DFT results

## N₇Ti₆Zr (#12)
SevenNet-l3i5 (machine-learned potential) results
formation energy per atom: -1.74 eV per atom

## wurtzite Si₀.₅Ge₀.₅
GFN1-xTB (tight binding) results
shear modulus (VRH average): 38.02 GPa
VRH Young's modulus: 97.69 GPa
elastic stiffness constant C11: 133.0 GPa
elastic stiffness constant C12: 52.24 GPa
elastic stiffness constant C13: 39.56 GPa
elastic stiffness constant C33: 152.1 GPa

## high tridymite (O₂Si)
PBEsol results
unit cell dimension a: 5.259 Å
c-axis lattice parameter: 8.583 Å
ρ_calc: 1.941 g/cm3
nearest-neighbor distance averaged over all atoms: 1.610 Å
smallest first-neighbour distance of silicon: 1.610 Å
distance from silicon to the furthest atom in its first coordination sphere: 1.610 Å
measured: a = 5.01, c = 8.18 Å (α-tridymite, hexagonal cell), density = 2.2 g/cm³ (high tridymite, given as specific gravity)

## MoSi₆TaW (#8)
SevenNet-0 (machine-learned potential) results
bulk modulus B0: 200 GPa

## SnGe (I-4m2), -1% biaxial strain in the (110) plane
LDA (VWN) results
D(E) averaged from about 0.2 eV below to about 0.2 eV above EF: 0.457 states/eV per atom
mean magnitude of the group velocity on the Fermi surface: 12.23 10⁵ m/s

## OSn (#31)
rev-vdW-DF2 results
calculated electronic band gap: 1.43 eV
measured: OSn (P4/nmm): band gap = 0.7 eV (indirect, approximate)

## Co₂Ge₃Pt₄ (#38)
optB88-vdW results
D(E) averaged from about 0.2 eV below to about 0.2 eV above EF: 0.704 states/eV per atom
electron spin polarization in an energy window around EF: -39.38 %
largest single-site spin moment (m_max): 0.694 μ_B

## BiPSiZn (#160), at 2 GPa
PBE results
calculated electronic band gap: 0.00 eV

## AgLiS (#63), +2% biaxial strain in the (010) plane
HSE06@PBE results
calculated electronic band gap: 2.39 eV

## ordered Ga₀.₅Al₀.₅P (#115), -0.8% uniaxial strain along [100]
PBE results
lowest Γ-point phonon frequency excluding acoustic modes (imaginary reported as negative): 121.2 1/cm
mean electronic dielectric constant ε∞: 9.316
directionally averaged long-wavelength refractive index: 3.052

## HfO₆Pb₂Sn (#123)
PBEsol results
remark: doubtful
mh* (harmonic average over directions): 1.614 m₀

## H₄ScZr (#166)
PBEsol results
ρ_calc: 4.373 g/cm3
nearest-neighbor distance averaged over all atoms: 2.050 Å
unit cell dimension a: 3.350 Å
c-axis lattice parameter: 16.43 Å
mean distance between the zirconium site and the 8 closest atoms: 2.053 Å

## CeYCo4Si4 (C2/m), +2% biaxial strain in the (001) plane
rVV10 results
remark: doubtful
D(E) averaged from about 0.2 eV below to about 0.2 eV above EF: 0.780 states/eV per atom

## GeSb2S2Te2 (R3m)
r2SCAN results
calculated electronic band gap: 0.67 eV

## CHfMoSi (#160)
PBEsol results
mean atomic volume: 14.0 Å³ per atom

## Ge₂S₃Sn (#156)
r2SCAN results
remark: doubtful: it relaxed to a cell whose proportions differ from the given one's by over 8%
mean atomic volume: 22.8 Å³ per atom